ordered PtSi₀.₅Ge₁.₅ [P3m1] by optB88-vdW → formation enthalpy -0.07 eV atom⁻¹
Ti₃MoAl₄ [C2/m] by PET-OMAD-S (machine-learned potential) → formation enthalpy -0.36 eV atom⁻¹
ordered Mg₀.₇₅Zn₀.₂₅O [P-43m] by DFT (r2SCAN) → formation enthalpy -2.59 eV atom⁻¹
NbRhCo₄ [F-43m] by SOGGA → formation enthalpy -0.17 eV atom⁻¹
HfV₃N₄ [I4/mmm] by hybrid DFT (HSE06) → formation enthalpy -1.13 eV atom⁻¹
Rh2Co3Ni [C2/m] by AM05 (remark: doubtful: it includes the strain energy of another functional's geometry) → formation enthalpy 0.08 eV atom⁻¹
V₂CuAl [P4/mmm] by PET-OMat-S (machine-learned potential) → formation enthalpy -0.15 eV atom⁻¹
ScRuNiIn [F-43m] by RPA@r²SCAN → formation enthalpy -0.42 eV atom⁻¹
WMoRhRu [Pmmm] by DFT (r2SCAN) → formation enthalpy -0.06 eV atom⁻¹
Lu₂WO₆ [I-42m] by DFT-PBEsol → formation enthalpy -2.97 eV atom⁻¹
Ti2TaAl5 [Pmmm] by DFT (r2SCAN) → formation enthalpy -0.42 eV atom⁻¹
Cu₂ZnCl₄ [P-42m] by AM05 → formation enthalpy -0.62 eV atom⁻¹
wolframite-type ScNbO₄ by DFT (LDA) → formation enthalpy -3.50 eV atom⁻¹
Sr₂ScLaIr [P4/mmm] by DFT-PBEsol → formation enthalpy 0.12 eV atom⁻¹
LaPbO₂Br [I4mm] by DFT-PBEsol → formation enthalpy -2.32 eV atom⁻¹
ordered K₀.₅Na₀.₅SbO₂ [C2] by DFT (r2SCAN) → formation enthalpy -1.62 eV atom⁻¹
ordered Na₀.₅Li₁.₅SnO₃ [P1] by MS0 (remark: doubtful: it includes the strain energy of another functional's geometry) → formation enthalpy -1.93 eV atom⁻¹
Ca₄Ru [Pm-3m] by vdW-DF3-opt2 → formation enthalpy 0.15 eV atom⁻¹
ordered MgP₀.₅Sb₁.₅ [Cmc2₁] by rev-vdW-DF2 → formation enthalpy -0.01 eV atom⁻¹
ordered NbOI₁.₅Br₀.₅ [P1] by r²SCAN+D3(BJ)-ATM → formation enthalpy -1.70 eV atom⁻¹
Sn2GeSi [Pmm2] by DFT (LDA) → formation enthalpy 0.11 eV atom⁻¹
BaSr3Mg2Sb4 [Cm] by DFT (LDA) → formation enthalpy -0.96 eV atom⁻¹
CGe₄Si [P3m1] by DFT-PBEsol → formation enthalpy 0.41 eV atom⁻¹
AgIr2Sn2 [P-3m1] by MACE-MPA-0 (machine-learned potential) → formation enthalpy -0.05 eV atom⁻¹
Rh₂NiCu₄ [I4/mmm] by DFT (r2SCAN) → formation enthalpy 0.27 eV atom⁻¹
ordered Mg₀.₂₅Zn₀.₇₅Se₀.₇₅Te₀.₂₅ [P3m1] by MS1 (remark: doubtful: it includes the strain energy of another functional's geometry) → formation enthalpy -0.76 eV atom⁻¹
RhPt2Al2 [P-3m1] by DFT-PBEsol → formation enthalpy -0.85 eV atom⁻¹
Y₂Se₃ [C2/c] by vdW-DF3-opt1 → formation enthalpy -1.93 eV atom⁻¹
ordered LiBa₀.₅Ca₀.₅Sb [P-3m1] by DFT-PBEsol → formation enthalpy -0.98 eV atom⁻¹
Cs4CuAu2Ag [Pmm2] by rev-vdW-DF2 (remark: doubtful: it includes the strain energy of another functional's geometry) → formation enthalpy -0.10 eV atom⁻¹
IrCu2Al3 [P-3m1] by r²SCAN+SOC → formation enthalpy -0.52 eV atom⁻¹
NaIn₃Sb₂Te₂ [P-4m2] by SevenNet-0 (machine-learned potential) → formation enthalpy -0.37 eV atom⁻¹